DFT results

Ru(0001) on top of ZrRu(111) was studied in r²SCAN+rVV10, where its work of separation equals 4.54 J/m², its shortest distance across equals 2.54 Å and its contact potential equals 1.09 eV.